First-principles data

compound  symmetry  system  functional  remark  result
Na2Li2HfS2O2  C2/m  -  GGA-PBEsol  -  directionally averaged hole effective mass (harmonic mean) 0.632 m₀
Ag2PbSiO4  P-6m2  -  r²SCAN  -  directionally averaged hole effective mass (harmonic mean) 1.300 m₀
Na2BeGeP2  P3m1  -  GGA-PBEsol  -  directionally averaged hole effective mass (harmonic mean) 0.663 m₀; Hill-averaged shear modulus GH 24.77 GPa; Young's modulus (Voigt–Reuss–Hill average) 63.20 GPa; second-order elastic constant C11 138.7 GPa; second-order elastic constant C12 32.85 GPa
C4H4GaI3N2  P-1  (001) in-plane biaxial strain of +0.8%  rVV10  doubtful  directionally averaged hole effective mass (harmonic mean) 1.665 m₀
double perovskite Cs2NaTbCl6  -  -  PBEsol+U+D3(BJ)  doubtful  directionally averaged hole effective mass (harmonic mean) 1.662 m₀
Pb5CdSn2Se8  Cm  -  r²SCAN  -  directionally averaged hole effective mass (harmonic mean) 0.280 m₀
Bi3AsS2Te4  R3m  -  r²SCAN  -  directionally averaged hole effective mass (harmonic mean) 0.496 m₀
silver cyanide  R3m  -  r2SCAN+D3(BJ)  -  directionally averaged hole effective mass (harmonic mean) 1.363 m₀; second-order elastic constant C11 21.15 GPa; second-order elastic constant C12 9.29 GPa; second-order elastic constant C13 18.56 GPa; second-order elastic constant C33 428.1 GPa